Compound & Space group & System & Functional & Remark & Result \\
\hline
wurtzite GaN & P63mc & Cd on Ga's site next to interstitial Ga, charge +1, spin 1/2, about Cs symmetry & r2SCAN on HSE06 geometries & this charge is never the stable one & net unpaired spin on all cadmium atoms combined 0.02 electrons; net unpaired spin on all gallium atoms combined 0.41 electrons; net unpaired spin on all nitrogen atoms combined 0.58 electrons \\
rutile SnO2 & - & substitutional Cd on the Sn site, charge 0, spin 1, about D2h symmetry & r2SCAN on HSE06 geometries & - & net unpaired spin on all cadmium atoms combined 0.25 electrons; net unpaired spin on all oxygen atoms combined 1.78 electrons; net unpaired spin on all tin atoms combined -0.02 electrons \\